DFT results

| Crystal | Symmetry | Theory | Remark | Energy of mixing from CoPtNi2Si4 and CoIrNi2Si4 in the P21/m structure [meV/atom] |
|---|---|---|---|---|
| Ni4PtIrCo2Si8 | Pm, no. 6 | WC | doubtful: it includes the strain energy of another functional's geometry | -1.085 |